Compound  Case  Theory  Remark  Result
gas-phase reaction VO(OiPr)3 → VO(OiPr)2 + OiPr  -  r²SCAN-D4//PBE0-D3(BJ)  not checked against measurements  bond dissociation enthalpy at 298 K 380.9 kJ/mol
gas-phase reaction Ru(thd)3 → Ru(thd)2 + thd  thd: 2,2,6,6-tetramethyl-3,5-heptanedionato  PBE0-D3(BJ)  not checked against measurements  bond dissociation enthalpy at 298 K 331.1 kJ/mol; reaction entropy at 298 K and 1 bar 249 J/(mol K)